First-principles data

LaTiSi$_2$O$_7$ (space group C2, no. 5) by r²SCAN+U => electron occupation of the 5d subshell per lanthanum atom 1.1, La 5d-band center vs. VBM (occupied states) -5.22 eV, electron occupation of the 4f subshell per lanthanum atom 0.2, La 4f-band center vs. VBM (occupied states) -4.10 eV, electron occupation of the 3d subshell per titanium atom 2.0, Ti 3d-band center vs. VBM (occupied states) -2.95 eV